Calculations on LiSrAlF6 (P21/c) with DFT-r2SCAN yield an electrons per atom (filled shells, Al 3p) of 0.5, a band centre from the valence band top (filled shells, Al 3p) of -2.83 eV, an electrons per atom (filled shells, F 2p) of 5.7 and a band centre from the valence band top (filled shells, F 2p) of -1.53 eV.